First-principles data

DFT-PBEsol gives MgSiAs2O8 (space group Amm2, #38) (+2% uniaxial strain along [010]) (remark: doubtful) a hole conductivity effective mass (directional harmonic mean) of 2.761 m0. DFT-PBEsol gives GeSi2O6 (space group C222, #21) (remark: doubtful) a hole conductivity effective mass (directional harmonic mean) of 3.402 m0. revPBE gives MgSiO3 (space group Ibam) a hole conductivity effective mass (directional harmonic mean) of 2.289 m0. AM05 predicts that Y3InGa2N6 (space group P3m1) (remark: doubtful) has a hole conductivity effective mass (directional harmonic mean) of 0.720 m0. DFT-r2SCAN gives PbTe (lead telluride) (space group P6_3/mmc, #194) a hole conductivity effective mass (directional harmonic mean) of 0.220 m0. In the lab, PbTe (rock salt, Fm-3m) shows a hole mass of 0.2 m_e. revPBE predicts that a sheet of BiInSeTe2 has a hole conductivity effective mass (directional harmonic mean) of 0.259 m0. DFT-PBE gives Mg2GeSiO6 (space group R3) a hole conductivity effective mass (directional harmonic mean) of 2.259 m0. DFT-r2SCAN predicts that Ba2Sb2O5 (space group P2_1/c, #14) (+2% biaxial strain in the (001) plane, other dimensions held) (remark: doubtful) has a hole conductivity effective mass (directional harmonic mean) of 1.386 m0 and a strain energy per atom of 6.679 meV/atom.